Calculated properties

Compound	Symmetry	System	Method	Remark	Result
ZrCo₅	No. 216	Cu_Co (16-fold site), 1 of 20 replaced	r²SCAN	-	ΔE_sub 0.06 eV
TiRh₅	No. 65	-	r²SCAN	-	ΔEf -0.44 eV atom⁻¹
Zr₆CO₂(101̄0)	No. 162	14.6 Å thick layer	LDA	doubtful: it includes the strain energy of another functional's geometry	E_surf 1.85 J m-2
RbBC₄N₄ (rubidium tetracyanoborate)	No. 88	In_B, 1 of 4 replaced	PBEsol	-	calculated widest DOS gap near the Fermi level EF 6.042 eV; calculated HOMO-LUMO gap 6.042 eV
Ca₂Cu₄ZnGe₃	No. 115	Al_Zn, 1 of 4 replaced	vdW-DF2	doubtful: it includes the strain energy of another functional's geometry	ΔE_sub -0.37 eV
Ga2SiSe	I-42d	-	PBEsol	-	elastic stiffness c13 44.88 GPa; elastic stiffness c33 96.26 GPa; elastic stiffness c44 43.23 GPa; ν (Hill average) 0.266; vL (polycrystal) 4.916 km/s; vt (polycrystal) 2.777 km/s
GdPt₂Ge₂	No. 129	neutral V_Pt (4-fold site), 30-atom supercell, elemental reference states	r²SCAN	doubtful: it includes the strain energy of another functional's geometry	formation energy 1.26 eV
TlCdCrCl6	P312	-	HSE12	-	calculated bandgap energy 4.00 eV
SrRhO6I	P312	neutral F interstitial, 27-atom cell	DD-RSH-CAM	-	calculated HOMO-LUMO gap 2.273 eV; cell spin magnetic moment 1 μ_B; maximum atom-resolved spin moment 0.530 μ_B
CaMg2CdSe4	I4/mmm	-	PET-MAD-S 1.6 (machine-learned potential)	-	bulk modulus 63 GPa
CoPdNi	C2/m	(100) surface, 10.6 Å film	PBEsol+DMFT	-	highest long-lived on-site d-electron moment in the paramagnetic (PM) phase 1.611 μ_B; maximum short-time (τ = 0) d-shell moment 1.879 μ_B; quasiparticle mass renormalization 4.750
Ba₂TiSnO₆	No. 225	-	HLE17	-	calculated widest DOS gap near the Fermi level EF 2.804 eV; calculated HOMO-LUMO gap 2.804 eV
Hf₄AlC₂Se	No. 187	-	vdW-DF3-opt1	doubtful: it includes the strain energy of another functional's geometry	ΔEf -1.01 eV atom⁻¹
Ti₂Sn₃SSe₉	No. 8	nanosheet, layer number N = 1	HSE06+D3(BJ)	-	calculated bandgap energy 0.00 eV
Nb₂MoCo(110)	No. 225	4.4 Å thick layer	r²SCAN	doubtful	E_surf 2.50 J m-2
Rh₂CoAl₄	No. 123	-	MS1	-	N(E) within ~0.4 eV of EF 0.415 states/eV per atom